DFT results

Within DFT-LDA, a (010)-oriented slab of Al2GaRhSc3Sn2 (~12 Å thick ({10-10} of the parent hexagonal lattice), outermost Sc replaced by Hf) is found to have a mean density of states in a window of roughly ±0.2 eV centred on EF of 0.324 states/eV per atom.
Within HSEsol, the (11-20) surface of AuInSb in P3m1 (8.1 Å film) is found to have a mean density of states in a window of roughly ±0.2 eV centred on EF of 0.420 states/eV per atom.